a pair of neutral Be and Cs atoms in vacuum (spin treatment: unrestricted, state: lowest found) was studied in scalar-relativistic MP2 (remark: unlike r2SCAN's), where its twice the total spin projection (2S_z) at 0.45 Å equals 1 and its twice the total spin projection (2S_z) at 0.5 Å equals 1.